First-principles data

Within LDA, intermetallic TiNbTa₄ [F4̄3m, cubic] (with the lattice vectors of TiNbCr₄) is found to have a DOS near E_F (about ±0.2 eV) of 0.786 states/eV per atom.